[r2SCAN+rVV10] cubic Li8Cu3HgGe4 (space group P-43m, no. 215): magnetic moment per atom = 0.00 μ_B/atom